{"formula": "Ca2PtO4", "sg": "P-62m", "xc": "DFT-HSE06", "V/N [Å3/atom]": 12.1}
{"formula": "Zr5BN4", "sg": "Cmcm", "xc": "DFT-r2SCAN", "computed bandgap energy [eV]": 0.00}
{"formula": "Cu2HgSnSeS3(100) surface", "sg": "Cm", "xc": "DFT-r2SCAN", "γ_surf [J m⁻²]": 0.42}
{"formula": "AgBi2As", "sg": "P4mm", "xc": "DFT-r2SCAN", "V/N [Å3/atom]": 26.5}
{"formula": "tetragonal Fe3B(110) surface", "sg": "I-4", "case": "slab: large", "xc": "learned potential, on a structure that it relaxed and DFT didn't", "E_ads(H) from an ML potential on its own relaxed geometry without DFT relaxation [eV]": -0.476}
{"formula": "Hf2TiO6", "sg": "P4_2/mnm", "xc": "DFT-HSE06", "computed smallest valence-to-conduction band separation at the same k-point [eV]": 4.36, "computed Eg (with SOC) [eV]": 4.31}
{"formula": "NaYbSe2(0001) surface", "sg": "R-3m", "xc": "r2SCAN+rVV10", "γ_surf [J m⁻²]": 0.61}
{"formula": "Fe7Ni2", "sg": "P-3m1", "case": "(01-13) surface", "xc": "DFT-r2SCAN", "γ_surf [J m⁻²]": 2.36}
{"formula": "Ti2Nb2C3", "sg": "R-3m", "xc": "DFT-r2SCAN", "ΔHf [eV/atom]": -0.73}
{"formula": "La2MgMnO6", "sg": "R-3", "xc": "DFT-r2SCAN", "remark": "the magnetic order is undecided", "net magnetic moment μ [μ_B/atom]": 0.00}
{"formula": "LiSr2InGe2", "sg": "Pnma", "xc": "r2SCAN+rVV10", "computed bandgap energy [eV]": 0.00}
{"formula": "Sr3AlO", "sg": "P4/mmm", "xc": "DFT-r2SCAN", "ΔHf [eV/atom]": -1.27}
{"formula": "Fe5Ni4", "sg": "I4/mmm", "xc": "DFT-r2SCAN", "ΔHf [eV/atom]": -0.05}
{"formula": "IrSb2", "sg": "P2_1/c", "xc": "a search for surface states (r2SCAN)", "remark": "may differ on a face or cut of like energy", "computed part of the energy gap Eg taken up by surface states [eV]": 0.56}
{"formula": "La2Ni15Cu2", "sg": "R-3m", "xc": "DFT-r2SCAN", "B0 [GPa]": 155}
{"formula": "Mg3TeSe2", "sg": "Cc", "xc": "r2SCAN+rVV10", "V/N [Å3/atom]": 28.2}